Calculated properties

Crystal  Symmetry  Theory  Result  lab value
K3LaNd2Te6  #12  r2SCAN+rVV10 shifted to the HSE06 gap  refractive index at long wavelengths 2.49; electronic permittivity 6.18; refractive index at 589 nm 2.81; birefringence at long wavelengths 0.174; birefringence at 589 nm 0.313; onset of direct absorption at 1 per μm 2.67 eV  -
Sr3Mg2Cu2As4  P-3m1  r2SCAN shifted to the HSE06 gap  refractive index at long wavelengths 3.03; electronic permittivity 9.18; refractive index at 589 nm 3.50; birefringence at long wavelengths 0.284; birefringence at 589 nm 0.305; onset of direct absorption at 1 per μm 1.29 eV  -
CaEuH2I2  P4mm  r2SCAN+rVV10 shifted to the HSE06 gap  refractive index at long wavelengths 2.06; electronic permittivity 4.23; refractive index at 589 nm 2.15; birefringence at long wavelengths 0.038; birefringence at 589 nm 0.048; onset of direct absorption at 1 per μm 2.84 eV  -
Ba2SeF2  #139  r2SCAN+rVV10 shifted to the HSE06 gap  refractive index at long wavelengths 1.96; electronic permittivity 3.84; refractive index at 589 nm 2.02; birefringence at long wavelengths 0.051; birefringence at 589 nm 0.065; Abbe number 22  -
Ra2GaGeN  #11  r2SCAN+rVV10 shifted to the HSE06 gap  refractive index at long wavelengths 3.72; electronic permittivity 13.9; refractive index at 589 nm 3.16; birefringence at long wavelengths 1.380; birefringence at 589 nm 0.570; onset of direct absorption at 1 per μm 0.75 eV  -
C12H13N3S  #2  r2SCAN+rVV10 shifted to the HSE06 gap  refractive index at long wavelengths 1.84; electronic permittivity 3.39; refractive index at 589 nm 1.91; birefringence at long wavelengths 0.470; birefringence at 589 nm 0.561; Abbe number 16  -
Ra2ThO4  #55  r2SCAN shifted to the HSE06 gap  refractive index at long wavelengths 1.95; electronic permittivity 3.80; refractive index at 589 nm 1.99; birefringence at long wavelengths 0.039; birefringence at 589 nm 0.045; Abbe number 37  -
Ba6BiSb2P  #14  r2SCAN+rVV10 shifted to the HSE06 gap  refractive index at long wavelengths 2.87; electronic permittivity 8.21; refractive index at 589 nm 3.82; birefringence at long wavelengths 0.093; birefringence at 589 nm 0.247; onset of direct absorption at 1 per μm 1.37 eV  -
SrCrSn2F8  #47  r2SCAN+U shifted to the HSE06 gap  refractive index at long wavelengths 1.71; electronic permittivity 2.93; refractive index at 589 nm 1.74; birefringence at long wavelengths 0.011; birefringence at 589 nm 0.019; Abbe number 30  -
Na2LiP  P63/mmc  r2SCAN shifted to the HSE06 gap  refractive index at long wavelengths 2.47; electronic permittivity 6.11; refractive index at 589 nm 2.89; birefringence at long wavelengths 0.099; birefringence at 589 nm 0.342; onset of direct absorption at 1 per μm 1.61 eV  -
NaLu(CO3)2  #15  r2SCAN shifted to the HSE06 gap  refractive index at long wavelengths 1.63; electronic permittivity 2.67; refractive index at 589 nm 1.65; birefringence at long wavelengths 0.178; birefringence at 589 nm 0.187; Abbe number 61  -
(C4H8O2S2)(C4H6O4)  P-1  r2SCAN+rVV10 shifted to the HSE06 gap  refractive index at long wavelengths 1.67; electronic permittivity 2.79; refractive index at 589 nm 1.69; birefringence at long wavelengths 0.149; birefringence at 589 nm 0.158; Abbe number 55  -
NaCO2Cl  #12  r2SCAN shifted to the HSE06 gap  refractive index at long wavelengths 1.52; electronic permittivity 2.30; refractive index at 589 nm 1.53; birefringence at long wavelengths 0.223; birefringence at 589 nm 0.231; Abbe number 52  -
Ba2SrUO6  #148  r2SCAN shifted to the HSE06 gap  refractive index at long wavelengths 1.93; electronic permittivity 3.72; refractive index at 589 nm 1.96; birefringence at long wavelengths 0.024; birefringence at 589 nm 0.025; Abbe number 36  -
rhombohedral C3S  #160  r2SCAN shifted to the HSE06 gap  refractive index at long wavelengths 1.73; electronic permittivity 2.98; refractive index at 589 nm 1.75; birefringence at long wavelengths 0.017; birefringence at 589 nm 0.017; Abbe number 50  refractive index = 1.723 (hatrurite, at 589 nm, in the basal plane), size of the birefringence = 0.006 (hatrurite, at 589 nm, approximate value, natural mineral)
CaAgRhF6  #102  r2SCAN shifted to the HSE06 gap  refractive index at long wavelengths 1.65; electronic permittivity 2.71; refractive index at 589 nm 1.68; birefringence at long wavelengths 0.010; birefringence at 589 nm 0.005; Abbe number 23  -
Fr2B12H12  Fm-3  r2SCAN shifted to the HSE06 gap  refractive index at long wavelengths 1.66; electronic permittivity 2.77; refractive index at 589 nm 1.69; Abbe number 42; onset of direct absorption at 1 per μm 6.88 eV; computed onset above band gap 0.65 eV  -
SrHAt  P4/nmm  r2SCAN+rVV10 shifted to the HSE06 gap  refractive index at long wavelengths 2.13; electronic permittivity 4.56; refractive index at 589 nm 2.23; birefringence at long wavelengths 0.004; birefringence at 589 nm 0.020; Abbe number 17  -
Na2CaFeCl6  #1  r2SCAN+U shifted to the HSE06 gap  refractive index at long wavelengths 1.69; electronic permittivity 2.85; refractive index at 589 nm 1.71; birefringence at long wavelengths 0.009; birefringence at 589 nm 0.011; Abbe number 40  -
nickel(II) stannate  #161  r2SCAN+U shifted to the HSE06 gap  refractive index at long wavelengths 2.03; electronic permittivity 4.14; refractive index at 589 nm 2.09; birefringence at long wavelengths 0.027; birefringence at 589 nm 0.029; Abbe number 26  -
KVO(PO4)  Pna21  r2SCAN+U shifted to the HSE06 gap  refractive index at long wavelengths 1.80; electronic permittivity 3.24; refractive index at 589 nm 1.85; birefringence at long wavelengths 0.081; birefringence at 589 nm 0.098; Abbe number 19  -
Gd2CF2  #164  r2SCAN shifted to the HSE06 gap  refractive index at long wavelengths 2.57; electronic permittivity 6.60; refractive index at 589 nm 3.26; birefringence at long wavelengths 0.243; birefringence at 589 nm 0.653; onset of direct absorption at 1 per μm 1.90 eV  -
Zn(OH)2  P212121  r2SCAN shifted to the HSE06 gap  refractive index at long wavelengths 1.57; electronic permittivity 2.46; refractive index at 589 nm 1.58; birefringence at long wavelengths 0.004; birefringence at 589 nm 0.002; Abbe number 48  refractive index = 1.58 (wülfingite, at 589 nm, greatest principal value)
K2CdF4  Pbam  r2SCAN shifted to the HSE06 gap  refractive index at long wavelengths 1.45; electronic permittivity 2.09; refractive index at 589 nm 1.45; birefringence at long wavelengths 0.012; birefringence at 589 nm 0.013; Abbe number 80  -